C28H16Cu2F8N2O10 (space group P-1, No. 2); r2SCAN+rVV10; gap slope with pressure: 8.0 meV/GPa; calculated gap slope with log volume: -0.16 eV; calculated least direct gap slope with log volume: -0.47 eV; hydrostatic bulk modulus: 19.4 GPa
chalcopyrite BeSnN2; r²SCAN; distance to the next valence band: 0.00 eV
Cu3VTe3S (space group R3m, No. 160); r²SCAN; mean electron effective mass: 2.10 electron masses
ThOSe (space group P4/nmm, No. 129); r²SCAN; electrons per atom (filled shells, Th 6d): 1.7; band centre from the valence band top (filled shells, Th 6d): -3.87 eV; electrons per atom (filled shells, Th 5f): 0.6; band centre from the valence band top (filled shells, Th 5f): -2.83 eV; electrons per atom (filled shells, O 2p): 4.7; band centre from the valence band top (filled shells, O 2p): -4.39 eV
Ba3FeRu2O9 (space group P6_3mc, No. 186); HSE06; calculated band gap: 0.00 eV
MnV4O12 (space group P1, No. 1); r2SCAN+U; mean Bader basin volume (Mn): 6.6 Å³; mean Bader basin volume (V): 6.5 Å³; mean Bader basin volume (O): 12.6 Å³
AlW4S8 (space group F-43m, No. 216); r²SCAN; reflectance (450 nm): 38 %; reflectance (550 nm): 37 %; reflectance (633 nm): 34 %; reflectance (650 nm): 34 %
C4H13N3NiO6V2 (space group P-1, No. 2); HSE06; calculated band gap: 2.98 eV
LaPdCu2Ga2 (space group Cmmm, No. 65); r²SCAN; quadrupole coupling size (Pd): 99.5 MHz; highest NQR line (Pd): 27.3 MHz; field gradient Vzz (Cu): -0.89 ×10²¹ V/m²; field gradient's asymmetry (Cu): 0.66; quadrupole coupling size (Cu): 4.75 MHz; highest NQR line (Cu): 2.54 MHz
Ca3GaAs3 (space group Cmce, No. 64); r2SCAN+rVV10; electrons per atom (filled shells, Ga 4s): 1.1; band centre from the valence band top (filled shells, Ga 4s): -7.58 eV; electrons per atom (filled shells, Ga 4p): 2.1; electrons per atom (filled shells, As 4s): 1.7; band centre from the valence band top (filled shells, As 4s): -10.05 eV; electrons per atom (filled shells, As 4p): 4.5
Sr5(BO3)3Cl (space group C222_1, No. 20); r²SCAN; hole mass (along c): 2.0 m_e; hole mass (along a): 2.9 m_e
YNi2Ge (space group Pnma, No. 62); r²SCAN; mean Bader charge (Y): 1.66 e; mean Bader charge (Ni): -0.57 e; mean Bader charge (Ge): -0.51 e
La2InSi (space group Amm2, No. 38); r²SCAN; formation energy: -0.70 eV per atom
RbTlSiTeSe2 (space group C2/m, No. 12); r2SCAN+rVV10; electrons per atom (filled shells, Rb 4p): 6.0; band centre from the valence band top (filled shells, Rb 4p): -10.82 eV; electrons per atom (filled shells, Tl 6s): 1.9; band centre from the valence band top (filled shells, Tl 6s): -4.42 eV; electrons per atom (filled shells, Tl 6p): 1.0; electrons per atom (filled shells, Si 3p): 2.4
CsPbCoCl5 (space group C2/c); r2SCAN+U+rVV10; formation energy: -1.45 eV per atom
ScZrFeRu (space group F-43m, No. 216); r²SCAN; states at the Fermi level per eV per atom of its element (Sc 3d): 0.21; states at the Fermi level per eV per atom of its element (Zr 4d): 0.29; states at the Fermi level per eV per atom of its element (Fe 3d): 0.60; states at the Fermi level per eV per atom of its element (Ru 4d): 0.24